First-principles data

bare NiAl(110), surface Al atom (bonded to 6 Ni and 2 Al, and to O of the adsorbate; 0.4 Å above the adsorbate-free surface's top heavy atom) beside intact adsorbed SiMe3(OMe), coverage 1.08 per nm² by PBEsol ΔSCF on r2SCAN+rVV10 geometries (remark: its lab check passed, but had no case like this) => Al 2p3/2 BE shift from the substrate signal 0.45 eV
amorphous Al2O3 with 7.2 F per nm², surface Al atom (bonded to 4 O and F, and to F of the adsorbate; 1.8 Å below the adsorbate-free surface's top heavy atom) beside intact adsorbed NF3, coverage 0.90 per nm² by PBEsol ΔSCF on r2SCAN+rVV10 geometries (remark: its lab check passed, but had no case like this; one small patch, and a learned potential made the glass; the surface is metastable, as it has a lower form; partly dissociated, with a bond stretched by over 18%; at best metastable, as a reacted form is lower) => Al 2p3/2 BE shift from the substrate signal 0.81 eV
bare, unpassivated (110) RuAl, Al atom (bonded to 3 C, and to 2 Ru and Al of the surface) of intact adsorbed AlMe3, θ = 1.00 nm⁻² by RPBE ΔSCF on r2SCAN+rVV10 geometries (remark: not checked against measurements) => core-level Al 2p3/2 binding-energy shift (relative to Al bonded to 3 C in gaseous AlMe3, after adding the adsorbate-free surface's work function) -1.91 eV
AlN(10-10) fully covered with Al-NH2 and N-H groups (one NH2 per top Al, one H per top N), Al atom (in C4H10Al; bonded to 2 C, and to 2 N of the surface) of the adsorbed product of the step N-H* + AlEt3 → N-AlEt2* + C2H6, θ = 1.08 nm⁻² by HSE06 ΔSCF on r2SCAN+rVV10 geometries (remark: not checked against measurements; the product may have lower forms) => Al 2p3/2 core-electron binding energy shift (ΔCEBE) from Al attached to 3 C in gaseous Al(C2H5)3 -1.85 eV
hydroxylated α-cristobalite SiO2(101) (single silanols, 4.9 OH/nm²), Al atom (bonded to 3 C, and to O of the surface) of intact adsorbed Al(iBu)3, θ = 0.61 nm⁻² by HSE06 ΔSCF on r2SCAN+rVV10 geometries (remark: not checked against measurements) => core-level Al 2p3/2 binding-energy shift (relative to Al bonded to 3 C in gaseous Al(iBu)3) -1.06 eV
p(2×1)-O/Mo(110) (0.5 ML, threefold hollow), Al atom (bonded to 3 C, and to O of the surface) of intact adsorbed AlMe3, θ = 0.89 nm⁻² by PBEsol ΔSCF on r2SCAN+rVV10 geometries (remark: not checked against measurements; at best metastable, as a reacted form is lower) => core-level Al 2p3/2 binding-energy shift (relative to Al bonded to 3 C in gaseous AlMe3, after adding the adsorbate-free surface's work function) -1.42 eV
bare NiSi (010) substrate (Pnma axes, b < a, c), Al atom (in AlCl2; bonded to 2 Cl, and to 2 Si of the surface) of reacted AlMeCl2 (split into AlCl2 (on Ni and Si) and CH3 (on Si)), θ = 0.89 nm⁻² by r2SCAN ΔSCF on r2SCAN+rVV10 geometries (remark: not checked against measurements; the thin slab distorts; the surface is metastable, as it has a lower form; other products may be lower) => core-level Al 2p3/2 binding-energy shift (relative to Al bonded to C and 2 Cl in gaseous AlMeCl2, after adding the adsorbate-free surface's work function) -3.75 eV, initial-state part of the Al 2p3/2 shift (relative to Al bonded to C and 2 Cl in gaseous AlMeCl2, after adding the adsorbate-free surface's work function) -0.47 eV, final-state (screening) part of the Al 2p3/2 shift (relative to Al bonded to C and 2 Cl in gaseous AlMeCl2, after adding the adsorbate-free surface's work function) -3.28 eV
TiN(111) with a complete O monolayer at the would-be N positions and 1/3 ML of H bound to O, Al atom (bonded to 3 C, and to O of the surface) of intact adsorbed AlEt3, θ = 1.08 nm⁻² by PBEsol ΔSCF on r2SCAN+rVV10 geometries (remark: not checked against measurements; an idealized termination) => core-level Al 2p3/2 binding-energy shift (relative to Al bonded to 3 C in gaseous AlEt3, after adding the adsorbate-free surface's work function) -2.81 eV
clean Ru(0001) surface, Al atom (bonded to 3 N, and to 3 Ru of the surface) of intact adsorbed Al(NMe2)3, θ = 0.99 nm⁻² by r2SCAN ΔSCF on r2SCAN+rVV10 geometries (remark: not checked against measurements) => core-level Al 2p3/2 binding-energy shift (relative to Al bonded to 3 N in gaseous Al(NMe2)3, after adding the adsorbate-free surface's work function) -0.26 eV, initial-state part of the Al 2p3/2 shift (relative to Al bonded to 3 N in gaseous Al(NMe2)3, after adding the adsorbate-free surface's work function) 2.21 eV, final-state (screening) part of the Al 2p3/2 shift (relative to Al bonded to 3 N in gaseous Al(NMe2)3, after adding the adsorbate-free surface's work function) -2.47 eV
2×1-reconstructed Si(100) slab with both atoms of every dimer singly F-terminated, Al atom (in C5H13AlO; bonded to 2 C and O, and to F of the surface) of reacted AlMe2(OiPr) (turned into C5H13AlFO (with F from the slab, on Si)), θ = 0.85 nm⁻² by r2SCAN ΔSCF on r2SCAN+rVV10 geometries (remark: not checked against measurements; other products may be lower) => Al 2p3/2 XPS chemical shift with respect to Al bound to O and 2 C in gas-phase dimethylaluminium isopropoxide -0.24 eV, initial-state part of the Al 2p3/2 shift (relative to Al bonded to O and 2 C in gaseous AlMe2(OiPr)) 1.10 eV, final-state (screening) part of the Al 2p3/2 shift (relative to Al bonded to O and 2 C in gaseous AlMe2(OiPr)) -1.34 eV
β-Si3N4(0001) with 6.0 F and 6.0 NH per nm², Al atom (in C2H6Al; bonded to 2 C, and to F of the surface) of reacted AlMe3 (split into C2H6AlF (with F from the slab, with no bond to the surface) and CH3 (on Si)), coverage 0.67 per nm² by r2SCAN ΔSCF on r2SCAN+rVV10 geometries (remark: not checked against measurements; other products may be lower) => aluminum 2p3/2 core-electron binding energy shift (ΔCEBE) from Al bonded to 3 C in an isolated Al(CH₃)₃ molecule 0.42 eV, initial-state part of the Al 2p3/2 shift (relative to Al bonded to 3 C in gaseous AlMe3) 1.19 eV, final-state (screening) part of the Al 2p3/2 shift (relative to Al bonded to 3 C in gaseous AlMe3) -0.77 eV